Computed values

Crystal  System  Functional  Remark  Result
α-cristobalite SiO2(101) with 4.9 single silanols per nm²  C atom (in C5H14OSbSiTe; bonded to 2 H, O and C) of the adsorbed product of the step O-Sb(OEt)2* + Te(SiMe3)2 → O-Sb(OEt)(Te(SiMe3))* + SiMe3(OEt) (earlier: Sb(OEt)3 binds at O-H and loses OEt as EtOH), coverage 0.61 per nm²  r2SCAN ΔSCF on r2SCAN+rVV10 geometries  not checked against measurements; the product may have lower forms; less sure, as electrons probably drifted into a level that the hole pulls down  core-level C 1s binding-energy shift (relative to C bonded to 2 H, O and C in gaseous Sb(OEt)3) 0.13 eV; final-state (screening) part of the C 1s shift (relative to C bonded to 2 H, O and C in gaseous Sb(OEt)3) -0.60 eV
bare alpha-Al2O3 (1-102)  C atom (bonded to 2 O and C, and to O of the surface) of intact adsorbed acetic acid, coverage 0.82 per nm²  r2SCAN ΔSCF on r2SCAN+rVV10 geometries  not checked against measurements; at best metastable, as a reacted form is lower  core-level C 1s binding-energy shift (relative to C bonded to 2 O and C in gaseous AcOH) -0.35 eV; initial-state part of the C 1s shift (relative to C bonded to 2 O and C in gaseous AcOH) 1.49 eV; final-state (screening) part of the C 1s shift (relative to C bonded to 2 O and C in gaseous AcOH) -1.84 eV
bare β-Si3N4(10-10)  C atom (in C6H17HfN3; bonded to 3 H and N; 4.6 Å above the adsorbate-free surface's top heavy atom; one of 3 alike) of reacted Hf(NMe2)4 (split into C6H17HfN3 (on N and Si), H (on N) and C2H6N (on Si)), coverage 0.76 per nm²  r2SCAN ΔSCF on r2SCAN+rVV10 geometries  not checked against measurements; other products may be lower  core-level C 1s binding-energy shift (relative to C bonded to 3 H and N in gaseous Hf(NMe2)4, a mean over 8 such atoms) 1.47 eV; initial-state part of the C 1s shift (relative to C bonded to 3 H and N in gaseous Hf(NMe2)4, a mean over 8 such atoms) 2.46 eV; final-state (screening) part of the C 1s shift (relative to C bonded to 3 H and N in gaseous Hf(NMe2)4, a mean over 8 such atoms) -0.99 eV
pristine copper (111) substrate  C atom (bonded to 3 H and O; one of 3 alike) of intact adsorbed Si(nPr)(OMe)3, coverage 0.67 per nm²  PBEsol ΔSCF on r2SCAN+rVV10 geometries  not checked against measurements  core-level C 1s binding-energy shift (relative to C bonded to 3 H and O in gaseous Si(nPr)(OMe)3, a mean over 3 such atoms, after adding the adsorbate-free surface's work function) -0.80 eV